Simulation summary

ZrSnS2Se2 [#156] by HSE06@PBE → calculated bandgap 1.3 eV
A15 V3Au, -1% strain applied along the [110] axis by DFT-r2SCAN → density of electronic states g(E) within roughly 0.2 eV on either side of the Fermi level 1.591 states/eV per atom, E_strain 0.838 meV/atom, uniaxial stress σ (positive in tension) -1.844 GPa
LiYbAg2Sb2 [#164], (0001) plane strained biaxially by -1.5% by SevenNet-l3i5 (machine-learned potential) → E_strain 2.822 meV/atom, avg. in-plane stress (+ = tension) -1.319 GPa
MnAu3 [#139] by DFT-r2SCAN (remark: not the ground state) → minimum optical phonon frequency ω_min at the Γ point (imaginary modes negative) 51.48 cm⁻¹
Sc2S3 [Fddd] by PET-OMat-S (machine-learned potential) → cell volume per atom 22 Å³ per atom
LaYScAlO6 [#146] by MACE-MPA-0+D3(BJ) (machine-learned potential) → isotropic shear modulus μ (Hill approximation) 89.32 GPa, Young's modulus (Voigt–Reuss–Hill average) 227.7 GPa, c11 326.5 GPa, c12 133.2 GPa, c13 87.97 GPa, c33 262.3 GPa
Fe5CoPd2Ni2 [P4/mmm], +1% biaxial strain in the (001) plane by HISS → density of electronic states g(E) within roughly 0.2 eV on either side of the Fermi level 0.325 states/eV per atom, spin polarization ratio near the Fermi energy -42.20 %, highest spin moment of any atom 3.482 Bohr magnetons
ordered Cd0.8Hg0.2S0.2Te0.8 [#160] by DFT-PBEsol → bulk elastic modulus 44 GPa
C4H7BrINTe2 [#9], P = 9 GPa by DD-r2SCANH → calculated bandgap 2.2 eV
Sr2FeCrSe6 [#225], P = 2 GPa by MACE-MPA-0 (machine-learned potential) → cell volume per atom 23 Å³ per atom
CsLaS2 [R-3m], +1.6% biaxial strain in the (11-20) plane, other dimensions held by DFT-r2SCAN → calculated minimum vertical band gap 3.055 eV
YPt2Al [#194] by DFT-PBEsol → minimum optical phonon frequency ω_min at the Γ point (imaginary modes negative) 66.87 cm⁻¹
CoPt4 [#139], ferromagnetic (101) planes stacked antiferromagnetically by r2SCAN-L → calculated bandgap 0.0 eV
Ta4Rh4As3P [Pm] by HISS → density of electronic states g(E) within roughly 0.4 eV on either side of the Fermi level 0.379 states/eV per atom
WMn2InB4 [Pmmm] by HISS → density of electronic states g(E) within roughly 0.2 eV on either side of the Fermi level 0.259 states/eV per atom, spin polarization ratio near the Fermi energy -25.62 %, highest spin moment of any atom 3.184 Bohr magnetons
CaY3Al8 [#160], -3% biaxial strain in (0001), no Poisson relaxation by AM05 → density of electronic states g(E) within roughly 0.4 eV on either side of the Fermi level 0.533 states/eV per atom
NbSn2S3Se3 [#146], P = 2 GPa by r2SCAN+rVV10 → 589 nm reflectivity 30.47 %, refractive index n (λ = 589 nm) 3.017, extinction coefficient k at 589 nm 1.105, refractive index n (λ = 193 nm) 1.939, extinction coefficient k at 193 nm 2.294
ordered Ti3Te0.5S0.5 [#6] by DFT-HSE06 → density of electronic states g(E) within roughly 0.4 eV on either side of the Fermi level 0.520 states/eV per atom
In2B2N3As [#156] by r2SCAN+rVV10 (remark: doubtful) → density of electronic states g(E) within roughly 0.2 eV on either side of the Fermi level 0.405 states/eV per atom
IrSn4 [#68], +1% strain applied along the [001] axis by DFT-r2SCAN (remark: doubtful) → density of electronic states g(E) within roughly 0.2 eV on either side of the Fermi level 0.368 states/eV per atom, E_strain 0.962 meV/atom
Sr2PdAg [#11] by MACE-MPA-0 (machine-learned potential) → cell volume per atom 30 Å³ per atom
Rb4ZrTiP4 [I222] by PET-OMat-S (machine-learned potential) → minimum optical phonon frequency ω_min at the Γ point (imaginary modes negative) 48.28 cm⁻¹
Fe2AlB2 [#65] by DFT (LDA) (remark: doubtful: it includes the strain energy of another functional's geometry) → formation energy from the elements -0.5 eV atom⁻¹
SrMgYTaO6 [#216] by PBEsol+U → calculated bandgap 3.2 eV
tetragonal LaVO4 [I41/amd], +2.25% biaxial strain in the (001) plane, other dimensions held by HSE06+BSE (remark: doubtful) → lowest direct exciton binding energy 1.184 eV, energy of the lowest optically active exciton 4.023 eV, index of refraction at 589 nm (excitons included) 2.084
Rh3AgCu2Al2 [#47] by DFT-r2SCAN → longest Rh–neighbour distance in the first coordination sphere 2.635 angstrom
Si2GeC3 [#8], Cm chemical order, 33% hetero-pairs by DFT-r2SCAN → formation energy from the elements -0.1 eV atom⁻¹
BeZnSeTe [R3m] by PET-MAD-S 1.6 (machine-learned potential) → minimum optical phonon frequency ω_min at the Γ point (imaginary modes negative) 66.01 cm⁻¹
Pt2CoNiGe2 [#115], constrained to the Pt2NiPdGe2 lattice by PBEsol+SOC → density of electronic states g(E) within roughly 0.2 eV on either side of the Fermi level 0.512 states/eV per atom
La3Co7Pd2 [R-3m], on the lattice of La3Ir7Pd2 by DFT (LDA) → magnetization M 0.7 μ_B/atom
Nb3VCrN5 [#160] by PBEsol+DMFT → highest long-lived on-site d-electron moment in the paramagnetic (PM) phase 2.528 Bohr magnetons, maximum instantaneous local moment of a d shell 2.832 Bohr magnetons
Ni2ZnSi2 [#12] by DFT-HSE06 → density of electronic states g(E) within roughly 0.2 eV on either side of the Fermi level 0.244 states/eV per atom